DFT results

When a neutral Bi antisite on the Ga site in tetragonal intermetallic In₆GaBi (P4/mmm) (32-atom host supercell, chemical potentials taken from the elemental phases) is calculated with DFT-LDA (remark: doubtful: it includes the strain energy of another functional's geometry), the formation energy E_f is 0.00 eV.
We ran DFT (r2SCAN) on Se substituting for O (5-fold site) in YVO3 (Pnma) (1 in 24) and found that its substitution energy is 5.84 eV.
When orthorhombic Hf₃Pd₂NiGaAl₂(010) (Amm2) (18.2 Å thick layer) is calculated with mBEEF, the mean density of states in a window of roughly ±0.2 eV centred on EF is 0.491 states/eV per atom.
We ran r²SCAN+D3(BJ)-ATM on BeZn3S2Se2 (R3m) and found that its formation energy is -0.95 eV/atom.